Calculations on PtAgB (space group P-3m1, trigonal) (-1% uniaxial strain along [11-20]) with HSE12s yield a computed band gap of 0.0 eV.

Calculations on Cd5NiTi2 (space group I4/mmm, tetragonal) with HSE06 yield an E_form of 0.1 eV per atom.

With r²SCAN, we obtain for NiCo2S4 (space group Fd-3m) (-3% biaxial strain in the (001) plane) a density of 5.222 g/cm^3, a nearest-neighbor distance averaged over all atoms of 2.154 angstrom, a shortest Ni–X distance (X in the first shell) of 2.132 angstrom, a distance from nickel to the furthest atom in its first coordination sphere of 2.132 angstrom and an ε_zz (z normal to the (001) plane) of 2.685 %.

Calculations on NiPtFe3Mn (space group Pmm2, orthorhombic) with PBEsol (remark: doubtful) yield a density of 11.30 g/cm^3, a nearest-neighbor distance averaged over all atoms of 2.449 angstrom, an a of 2.559 angstrom, a b-axis lattice constant of 3.591 angstrom, a lattice constant c of 7.612 angstrom and a mean Ni-site bond distance (CN = 12) of 2.524 angstrom.

Calculations on Ga3Al2P4Sb (space group Imm2) (+4.5% biaxial strain in the (001) plane, other dimensions held) with OFR2 yield a computed minimum direct band gap of 0.743 eV.

With SevenNet-0 (machine-learned potential), we obtain for AlZnNi4Ti2 (space group P-3m1, trigonal) a C44 of 25.30 GPa, a Poisson's ratio (Voigt–Reuss–Hill average) of 0.401, a longitudinal sound speed in the polycrystalline material of 5.732 km/s, a transverse acoustic velocity v_T in polycrystalline form of 2.328 km/s and a Debye temperature from elastic constants of 330.7 K.

With r²SCAN, we obtain for Al5In2Sb6As (space group R3m, rhombohedral) an E_onset (α = 10 μm⁻¹) of 2.115 eV, a reflectivity R(λ = 589 nm) of 38.46 %, a n at 589 nm of 4.215, an extinction coefficient κ (λ = 589 nm) of 0.452, a n at 193 nm of 0.887 and an extinction coefficient κ (λ = 193 nm) of 2.277.

With r²SCAN, we obtain for RuAl2 (space group Fddd) (-2% biaxial strain in the (001) plane) an E_strain of 14.30 meV atom⁻¹ and an avg. in-plane stress (+ = tension) of -8.727 GPa.